We ran HSE06 ΔSCF on r2SCAN+rVV10 geometries on a surface Zn atom (bonded to 2 F and O, and to Cl of the adsorbate; 1.3 Å below the adsorbate-free surface's top heavy atom) beside reacted BCl3 (split into BCl2 (on O) and Cl (on Zn)) on fluorinated wurtzite ZnO(10-10), with 11.9 F per nm² (coverage 0.75 per nm²) (remark: its lab check passed, but had no case like this; the surface is metastable, as it has a lower form; its calibration, in a metal, may not carry over; other products may be lower) and found that its BE(Zn 2p3/2) relative to E_vac of the surface prior to adsorption (single-line experimental calibration) is 1028.83 eV.